[DFT-r2SCAN] Mo (molybdenum) (#229), (100) face, 15.8 Å thick slab, relaxed (1×1) surface, cleaved between atomic layers 1.58 Å apart (remark: r2SCAN probably overstates the clean faces' magnetism): WF = 3.78 eV; vs observed: work function 4.53 eV (bcc, single crystal, (100) face)
[PBEsol on r2SCAN geometries] one Sb interstitial in FSG (SiOF) with 7% F, average of the lowest-energy sites of the cells (remark: not checked against measurements; the glass is a bond-switching model): E(2+/3+) - E_VBM = 0.20 eV, E(+/2+) - E_VBM = 1.40 eV, E(0/+) - E_VBM = 2.77 eV, acceptor ionization energy (-/0) = 4.67 eV
[PBEsol on r2SCAN geometries] Mo₂C (dimolybdenum carbide) (#60), molybdenum vacancy diffusion, self-diffusion, lattice parameters a < c < b (remark: not checked against measurements; activation energies built on it missed their lab check): migration barrier within the (010) plane = 2.64 eV, upper bound on the migration barrier for three-dimensional diffusion = 2.72 eV
[ωB97X-D3(BJ)] the gas-phase protolysis SiH2Cl2 + CH3OH → SiH2ClOCH3 + HCl: entropy of activation at 298 K and 1 bar (singlet pathway, from separated reactants) = -161.0 J/(mol K), ZPE contribution to ΔH‡ relative to the separated reactants on the singlet surface = 1.1 kJ/mol
[ωB97X-D3(BJ)] gaseous ZrF2(NMe2)2⁺, doublet, cation of: bis(dimethylamido)difluorozirconium: energy of zero-point vibrations = 4.541 eV
[DFT-r2SCAN] NiAl (nickel monoaluminide) (#221), boron trapped by the aluminum vacancy (remark: not checked against measurements; the lone vacancy reconstructs, with one Ni atom moved from its own site to a site of Al): log10 of the vacancy concentration per host atom required to trap 50% of the B at 100 °C = -39.9, log10 of the vacancy concentration per host atom required to trap 50% of the B at 400 °C = -22.2, log10 of the vacancy concentration per host atom required to trap 50% of the B at 800 °C = -14.0
[r2SCAN+rVV10] bare W(110), inhibitor layer of hexanethiol (bound by HexSH → C6H13S* + ½ H2), 1.48 nm² cell, 0.7 molecules per nm²: ⟨d(S–W)⟩ for bonds to the surface = 2.42 Å, mean Bader (QTAIM) charge of a molecule's largest adsorbed fragment = -0.63 e, supercell dipole moment change from the uninhibited surface, positive when the positive end points to the vacuum = 0.72 e Å
[LAK on r2SCAN geometries] indium zinc oxide (amorphous, 1 In per 3 Zn), Zn atom (bonded to 5 O at 1.97 to 2.44 Å), pristine, quenched model 2 (remark: such values missed their lab check; a learned potential made the glass): C_Q(⁶⁷Zn) = 10.4 MHz
[rev-vdW-DF2] atomic H adsorbed on Al-terminated θ-CuAl2(001) precovered with 21.9 Cu per nm², 1.46 nm² cell (remark: the surface itself rearranges; the layer rearranges into a lower form than its reference; an adsorbed state may be short-lived; the layer is metastable): smallest bond length between H of the adsorbate and Cu of the surface = 1.70 Å
[scalar-relativistic LDA] free pair of neutral calcium and rubidium atoms, lowest-energy electronic solution found, head-on encounter, energy as ECM (remark: not checked against measurements): distance of closest approach r0 at E = 1 eV = 2.723 Å, distance of closest approach r0 at E = 3 eV = 2.202 Å, distance of closest approach r0 at E = 10 eV = 1.771 Å, distance of closest approach r0 at E = 30 eV = 1.433 Å, distance of closest approach r0 at E = 100 eV = 1.086 Å, distance of closest approach r0 at E = 300 eV = 0.811 Å
[RPBE//r2SCAN+rVV10] GaN(0001), with three F for every four top Ga atoms, etch step *GaF + HF(g) → *GaF-F + H (on 1 N) (HF splitting its H-F bond), starting geometry around one N atom: N-Ga bonds of 1.95, 1.95, 1.95 and 1.97 Å, in a cell of 1.05 nm² (remark: not checked against measurements; a higher saddle may lie on the way; a lower path may exist; the polar slab has an unscreened field; the saddle covers only a later part of the step; the saddle covers only part of the step): Eb,rev = 0.62 eV
[B2GP-PLYP-D3(BJ)//ωB97X-D3(BJ)] the gas-phase ion-pair formation e⁻ + InBr3(NCMe) → InBr2(NCMe)⁺ + Br⁻ + e⁻, NCMe: acetonitrile (remark: not checked against measurements): thermochemical threshold at 0 K = 6.69 eV
[r2SCAN ΔSCF on HSE06 geometries] amorphous Al2O3 on amorphous InGaZn4O7, In atom (bonded to 6 O at 2.15 to 2.49 Å; 3.1 Å from the defect's centre; 0.7 Å into the amorphous InGaZn4O7 from the interface) at an O vacancy with added 2 F (charge 0; 0.9 Å into the amorphous Al2O3 from the interface) in a stack (remark: atoms' shifts narrowly missed their lab check; one small model of the interface): In 3d core-level shift with respect to the mean binding energy in the interior of a-InGaZn₄O₇ without the defect = 0.65 eV
[r2SCAN + T-matrix and Boltzmann transport] corundum-type gallium oxide, As_Ga center, neutral point defects, number density 1·10²⁰ cm⁻³ (remark: this method missed its lab check): mean phonon scattering rate at 1.5 THz due solely to defect-induced IFC changes = 2.0 ns⁻¹, mean phonon scattering rate at 2 THz due solely to defect-induced IFC changes = 9.5 ns⁻¹, mean phonon scattering rate at 3 THz due solely to defect-induced IFC changes = 130 ns⁻¹, mean phonon scattering rate at 4 THz due solely to defect-induced IFC changes = 80 ns⁻¹, mean phonon scattering rate at 6 THz due solely to defect-induced IFC changes = 38 ns⁻¹, mean phonon scattering rate at 8 THz due solely to defect-induced IFC changes = 57 ns⁻¹
[r2SCAN-D4//PBE0-D3(BJ)] the gas-phase reaction TaBr → Ta + Br (remark: spin-orbit coupling is treated only roughly; a ground state's spin is unsure): bond dissociation energy at 298 K (as an enthalpy) = 371.6 kJ/mol
[DFT-r2SCAN] Cu (copper) (#225), O_i–P_Cu defect pair, supercell of 108 sites, pair distance 3.98 Å, 1 shared host neighbour, O with 6 neighbouring Cu: excess relaxation volume of the pair over the two separated defects combined = -0.4 Å3, maximum host-atom displacement = 0.24 Å, q_Bader(O) = -1.14 e, d_min(O-Cu) = 1.96 Å, q_Bader(P) = -0.56 e, d_min(P-Cu) = 2.38 Å
[HSE06 on r2SCAN geometries] amorphous Ga-Zn oxide (Ga:Zn = 1:5), Zn atom (bonded to 4 O; to 3 O without the defect; 2.52 Å from the defect) at interstitial H (charge -1; as a hydroxyl; nearest metals Zn at 2.3 Å, Zn at 2.4 Å, Ga at 2.5 Å, Zn at 2.5 Å and Zn at 2.6 Å) (remark: such values missed their lab check; a learned potential made the glass; it may ionize in a larger cell; metals trap two of the electrons, and in HSE06 such forms are almost never as stable as charge +1; includes a lasting rearrangement of the glass; the sign means little, as η is near 1): C_Q(⁶⁷Zn) = -29.4 MHz
[rev-vdW-DF2//r2SCAN+rVV10] amorphous SiO2 with 4.1 OH per nm², reaction [C11H19O2]* + HfCp(NMe2)3 → NMe2* + [C11H19O2]Hf(C5H5)(NMe2)2* (HfCp(NMe2)3 = (cyclopentadienyl)tris(dimethylamido)hafnium) at a full inhibitor layer of 2,2,6,6-tetramethyl-3,5-heptanedione (enol) (bound by Hthd + OH* → C11H19O2* + H2O; 1.4 per nm²), less one molecule per cell,, 1.45 nm² cell (remark: not checked against measurements; an unconfirmed saddle; one patch of a glass that a learned potential made; the slab has a lower form): apparent activation energy relative to the separated reactants = 2.05 eV, activation energy from the adsorbed state = 2.98 eV
[RPBE//rev-vdW-DF2] the reaction CHC* → C2* + H* on Ru(0001) precovered with 3.9 CN per nm², 1.02 nm² cell: activation barrier relative to the adsorbed reactant = 1.45 eV, activation energy of the reverse reaction from the separately adsorbed products = 0.60 eV, change in apparent activation energy relative to the clean surface, both measured from the gas phase = 0.71 eV
[DFT-PBEsol] ZrO₂:Nd (Pca2₁, 6.25% cation-site substitution, 1.56% of O sites vacant for charge balance), fully relaxed, single Zr₃₀Nd₂O₆₃ SQS (remark: not checked against measurements): VRH bulk modulus = 196 GPa, shear modulus G (VRH) = 93 GPa
[scalar-relativistic CCSD(T)] free pair of neutral rubidium and niobium atoms, lowest-energy electronic solution found, vs. two non-interacting atoms (remark: not checked against measurements): interaction energy ΔE_int at 1.5 Å = 27.50 eV, interaction energy ΔE_int at 1.6 Å = 18.50 eV, interaction energy ΔE_int at 1.8 Å = 8.183 eV, interaction energy ΔE_int at 2 Å = 3.481 eV
[transition-state theory on r2SCAN+rVV10] amorphous SiOC (9 at.% C, no H, modeled as Si₄₂C₁₀O₆₄), one H2 molecule, closest guest–host pair H···O at 2.49 Å, in one cell's bottleneck, bounded by a ring of 12 Si, 1 C and 11 O and centred 2.84 Å from the nearest atom of the glass without the guest (remark: not checked against measurements; the glass is a bond-switching model; uncertain by an order of magnitude or more; a real film may be far more permeable): log10 permeability coefficient (mol m⁻¹ s⁻¹ Pa⁻¹) for that cell at 25 °C, dilute gas = -12.2, log10 permeability coefficient (mol m⁻¹ s⁻¹ Pa⁻¹) for that cell at 200 °C, dilute gas = -12.2, log10 permeability coefficient (mol m⁻¹ s⁻¹ Pa⁻¹) for that cell at 400 °C, dilute gas = -12.1, log10 permeability coefficient (mol m⁻¹ s⁻¹ Pa⁻¹) for that cell at 900 °C, dilute gas = -11.9
[r2SCAN-D4//ωB97X-D3(BJ)] gas-phase ion-pair formation e⁻ + GaF3(thf) → GaF3⁻ + THF⁺ + e⁻, thf: tetrahydrofuran (remark: not checked against measurements): thermochemical threshold at 0 K = 8.43 eV
[DFT-r2SCAN] FeSi-type cobalt monosilicide, Ga_Si center (remark: not checked against measurements): relaxation volume = 3.1 Å3, slope of the defect formation energy versus biaxial strain in the (001) plane (tensile positive) = -58 meV/%, strain derivative of the defect formation energy under uniaxial tension along [100] = -21 meV/%
[DFT-r2SCAN] V_O near the a-HfO₂/a-In₃GaZn₂O₈ interface, 0.5 Å into the a-In₃GaZn₂O₈ from interface 1 (remark: one site in one model; shallow levels aren't counted; a lower structure may be missing): stable charge state at the a-In₃GaZn₂O₈ VBM = 2 e, stable charge state with the Fermi level at the conduction band minimum of a-In₃GaZn₂O₈ = 0.00 e
[HSE06 on r2SCAN geometries] amorphous InGaZnO4 (cooled at 270 K/ps), O atom (bonded to 1 Ga and 3 Zn; 3.25 Å from the defect) at an O vacancy holding one H (charge +1; as H on metal; the missing O was bonded to 2 In and 2 Zn; nearest metals In at 1.9 Å, In at 2.4 Å, Zn at 2.8 Å, Zn at 2.8 Å and Zn at 3.0 Å) (remark: such values missed their lab check; a learned potential made the glass): ¹⁷O quadrupole coupling constant (C_Q) = 3.09 MHz
[rev-vdW-DF2//r2SCAN+rVV10] amorphous HfO₂ with 6.7 OH/nm², reaction O-[C5H13O2Si]* + Hf(OtBu)4 → O-Hf(OtBu)3* + [C5H13O2Si]OtBu* (Hf(OtBu)4 = tetrakis(tert-butoxo)hafnium) at a full inhibitor layer of trimethoxy(propyl)silane (bound by Si(nPr)(OMe)3 + H* → SiC5H13O2* + CH4O; 2.5 per nm²), less one molecule per cell,, simulation cell cross-section 1.19 nm² (remark: not checked against measurements; one patch of a glass that a learned potential made): ΔEr for forming the adsorbed products from the non-interacting reactants = 0.97 eV
[DFT-HSE06] β-Si3N4 (P63/m), B on Si's site next to C on Si's site, charge 0, spin 1/2, about C1 symmetry, nucleus: N with 3 Si at 1.75 to 1.76 Å, 2.78 Å from the atom with the most spin: principal component of A(¹⁴N) with the smallest absolute value = 2.27 MHz, ¹⁴N principal hyperfine coupling constant (middle by magnitude) = 2.28 MHz, A(¹⁴N) principal value (largest in magnitude) = 14.1 MHz, core polarisation term of the ¹⁴N isotropic HFCC = -3.75 MHz
[DFT-HSE06] O-vacancy defect in a-In-Ga-Zn-O of metal composition In:Ga:Zn = 5:1:3 (atomic), sample #1 (168 atoms), Fermi level at the CBM, relative to ½O₂ (remark: a learned potential made the glass; not checked against measurements; corrected for the glass's own relaxation): formation energy of the energetically most favourable site, charge +2 = 1.42 eV, formation energy of the energetically most favourable site, charge 0 = 2.26 eV
[ωB97M-V/SMD//B3LYP-D4 with no outer waters] aqueous [WO2(C2H5O2)(OH)(H2O)], distorted octahedral, singlet, ligand bound by 1 alcohol O and 1 alcohol OH, protonated at coordinated alcohol O; ligand, in any protonation state: ethylene glycol: orbital energy of the HOMO = -10.458 eV, E(LUMO) (may correspond to a diffuse state) = 0.752 eV, continuum solvation free energy ΔG_solv = -170.4 kJ/mol, net dipole moment = 15.81 D
[RPBE//rev-vdW-DF2] process Ti(NH)I₄(a) → Ti(HI)NI₃(a) at the N/Ti-terminated TiN(100) surface (remark: this method puts whole depositions too far uphill): reaction energy E_rxn, non-interacting separate adsorbates = 1.16 eV
[r2SCAN+rVV10] NiSi(010) (clean surface, Pnma indexing, b = shortest axis), surface Si atom (bonded to 4 Ni and Si, and to O of the adsorbate; 0.1 Å above the adsorbate-free surface's top heavy atom) beside intact adsorbed SiMe3(OMe), adsorbate coverage of 0.89 per nm² (remark: the thin slab distorts; the surface is metastable, as it has a lower form): minimum Si–Ni bond length = 2.23 Å, Si-Ni bond length (max) = 2.41 Å, bond distance R(Si–Si) = 2.47 Å, Si–O(ads) bond length = 1.89 Å